First-principles data

Compound  Space group  Theory  Mean atomic volume [Å^3/atom]
PdAu$_{2}$Sn$_{6}$  C2/m  PBEsol  25.6
Pt$_{4}$CuAg  I-4m2  PBEsol  16.3